Simulation summary

At the HSE06@PBE level, Ru4GeSi3 (space group R3) (+2% biaxial strain in the (0001) plane, other dimensions held) (remark: doubtful: the step to a band edge, which was taken from another method's bands, may not hold here) shows a calculated direct gap Eg,dir of 0.356 eV.